Simulation summary

[rVV10] selenium dioxide [#15]: average distance from the Se site to its 4 nearest neighbors = 1.912 Å